Calculated properties

We ran DFT-r2SCAN on Ti₅Te₄ (#87) (remark: doubtful: it relaxed to a cell whose proportions differ from the given one's by over 8%) and found that its density of states within about 0.2 eV of the Fermi energy is 1.215 states/eV per atom.
We ran DFT-PBEsol on Zn₂Co₂La (#139) (cell parameters taken from LaPt₂Zn₂) and found that its density of states within about 0.2 eV of the Fermi energy is 1.322 states/eV per atom, its DOS spin polarization near E_F is -55.45 %, its arithmetic mean of the Voigt and Reuss shear moduli is 20.33 GPa, its Hill-averaged Young's modulus is 50.60 GPa, its elastic tensor component C11 is 55.60 GPa and its elastic tensor component C12 is 21.11 GPa.
We ran PBEsol+SOC on CoMoSi (#216) and found that its density of states within about 0.2 eV of the Fermi energy is 1.408 states/eV per atom, its maximum local spin moment is 0.322 μB and its largest magnitude of the atomic orbital moment μ_L is 0.012 μB.
We ran rev-vdW-DF2 on Hf₃S₄Te₂ (#156) and found that its density of states within about 0.2 eV of the Fermi energy is 0.260 states/eV per atom.
When Pd₃NbTa (#99) is calculated with vdW-DF-C09, the density of states within about 0.2 eV of the Fermi energy is 0.723 states/eV per atom.
We ran optB88-vdW on L12 Ir₃Nb and found that its density of states within about 0.2 eV of the Fermi energy is 0.408 states/eV per atom, its Fermi velocity averaged over the Fermi surface is 6.078 10⁵ m/s, its arithmetic mean of the Voigt and Reuss shear moduli is 200.4 GPa, its Hill-averaged Young's modulus is 495.9 GPa, its elastic tensor component C11 is 516.7 GPa and its elastic tensor component C12 is 213.1 GPa.
When MoPd2 (Cmcm) is calculated with N12, the density of states within about 0.2 eV of the Fermi energy is 0.580 states/eV per atom.
We ran TASK on NiCoHfSc (#216) (+3.38% shear, axes [001] and [110]) and found that its density of states within about 0.2 eV of the Fermi energy is 0.708 states/eV per atom and its Fermi velocity averaged over the Fermi surface is 4.694 10⁵ m/s.
We ran HSE06+D3(BJ) on ordered TiS₁.₅Te₀.₅ (#156) (under 2 GPa) and found that its density of states within about 0.2 eV of the Fermi energy is 0.226 states/eV per atom.
We ran DFT-r2SCAN on AlGa₂N₂P (#156) (under 20 GPa) and found that its density of states within about 0.2 eV of the Fermi energy is 0.093 states/eV per atom.
We ran HSEsol on Ir₂SrB₂ (#70) and found that its density of states within about 0.2 eV of the Fermi energy is 0.105 states/eV per atom.
When Ba3Cu2P4 (C2/m) is calculated with optB88-vdW (remark: doubtful), the density of states within about 0.2 eV of the Fermi energy is 0.393 states/eV per atom.